First-principles data

According to rev-vdW-DF2, an ordered monolayer of the carboxylic acid C12H24O2 (R-COOH → RCOO* + ½ H2, R = undecyl) on unmodified iridium (111) (3.93 molecules per nm², 1 per cell) (remark: not checked against measurements) has a bare-substrate work function of 5.78 eV.

According to optB88-vdW on rev-vdW-DF2 geometries, an ordered monolayer of the phosphonic acid C8H19O3P (R-PO(OH)2 → RPO3H* + ½ H2, R = octyl) on unmodified aluminum (111) (4.15 molecules per nm², 2 per cell) (remark: not checked against measurements; noisy by about 0.05 eV) has a bare-substrate work function of 4.21 eV.